DFT results

crystal & symmetry & case & method & remark & formation energy from the elements [eV/atom] & measured \\
\hline
Zr$_4$CN$_2$ & #74 & - & MS1 & doubtful: it includes the strain energy of another functional's geometry & -1.35 & - \\
Ca$_4$RhAg$_3$ & #166 & - & TM & doubtful: it includes the strain energy of another functional's geometry & -0.18 & - \\
AuBiAs & #198 & - & PET-MAD-S 1.6 (machine-learned potential) & - & 0.01 & - \\
VCu$_3$O$_6$ & #36 & - & GGA-PBEsol & - & -1.12 & - \\
Hf$_4$TiV$_2$N$_7$ & #160 & - & r²SCAN & not the ground state; doubtful: it includes the strain energy of another functional's geometry & -1.73 & - \\
Sb$_3$Se$_4$ & #12 & nanosheet, 1 layer & r2SCAN+D3(BJ) & - & -0.14 & - \\
Ga2SeSTe & Cc & - & HSE & - & -0.65 & - \\
Ru$_2$O$_5$ & #12 & - & r²SCAN & - & -0.91 & - \\
BaAl4O7 & Pmn21 & - & r²SCAN & - & -3.35 & - \\
Y$_4$Zn$_3$Ga & #166 & - & GGA-PBEsol & - & -0.44 & - \\
Mo$_2$CoNiSi$_2$ & #160 & - & r2SCAN+rVV10 & - & -0.05 & - \\
FeCo$_5$Ga$_6$ & #71 & - & r²SCAN & - & -0.13 & - \\
Y$_2$OBr$_2$ & #12 & - & rev-vdW-DF2 & - & -2.49 & - \\
In2Pd4SnSbBi2 & Cm & - & LDA & doubtful: it includes the strain energy of another functional's geometry & -0.36 & - \\
cementite (iron carbide) & #62 & - & r²SCAN & - & 0.13 & formation enthalpy 25.1 kJ/mol, or 0.065 eV/atom (298 K) \\
ordered Hf$_{0.5}$Zr$_{0.5}$WC$_2$ & #12 & - & GGA-PBEsol & - & -0.51 & - \\
In2Al3P3As2 & Imm2 & - & HSE & - & -0.53 & - \\
HfCo$_2$Al$_5$ & #139 & - & PET-OMat-S (machine-learned potential) & - & -0.50 & - \\
TiAl$_{12}$ & #204 & - & HSE & doubtful: it includes the strain energy of another functional's geometry & -0.08 & - \\
Ba$_2$PdSe & #166 & - & r²SCAN & - & -1.39 & - \\
La2InGaO6 & P21/c & - & SCAN & doubtful: it includes the strain energy of another functional's geometry & -2.94 & - \\
Rh$_5$CuAl$_4$ & #123 & - & r²SCAN & - & -0.95 & - \\
La$_4$GeSb & #11 & - & GGA-PBEsol & doubtful: it relaxed to a cell whose proportions differ from the given one's by over 8% & -0.73 & - \\
Ag4Ga4Se7S & P1 & - & SevenNet-0 (machine-learned potential) & - & -0.47 & - \\